1. ordered K0.5Na0.5CuBr2 (space group I222): PET-OMat-S (machine-learned potential) cell volume per atom 31.2 Å³ per atom